When MoWTi2Si2Ge6 (space group C2) is calculated with r2SCAN meta-GGA, the average bond length from W to its 14 closest atoms is 2.900 Å and the average bond length from Mo to its 14 closest atoms is 2.901 Å.